Compound, Symmetry, Method, Formation energy [eV per atom]
Hf2V2Rh, I4/mmm, r²SCAN, -0.39
Cs2MgPu2S6, C2/m, r2SCAN+rVV10, -1.72
Ag3Ga6Al, P-3m1, r²SCAN, 0.06
Ca2Pd2GaAl, Ibam, r²SCAN, -0.70
Li2Ni3Ge2, R-3m, r²SCAN, -0.35
TaNbIn, I4mm, r²SCAN, 0.01
Ag5Mn3Cl16, Cm, r2SCAN+U+rVV10, -0.90
RbTiF5, Imma, r²SCAN, -3.57
KFeF4, Pnma, r2SCAN+U, -2.84
V3Mo6Cr2, C2/m, r²SCAN, -0.03
Cr5Te6, P-31c, r²SCAN, -0.44
InGaCl3, P21/c, r2SCAN+rVV10, -1.18
ScNiRuZn, F-43m, r²SCAN, -0.32
Rh5Pt, P4/mmm, r²SCAN, -0.01
C15H12Au2Cl6N4, P-1, r2SCAN+rVV10, -0.09
C9H6Br2Cl2N4O2, P-1, r2SCAN+rVV10, -0.22
Ba3ScHf2O9, P-3m1, r²SCAN, -3.45
La4PtZn3, P4/mmm, r²SCAN, -0.54
AcSbF8, P21/m, r²SCAN, -3.29
YTiNi, P4/nmm, r²SCAN, -0.31
Ba2PaBr8, C2/m, r2SCAN+rVV10, -2.05
RhIr6Pt, P4/mmm, r²SCAN, 0.04
La4Cu5Sb8, P4mm, r²SCAN, -0.76
RbAgO2, Cmcm, r²SCAN, -0.76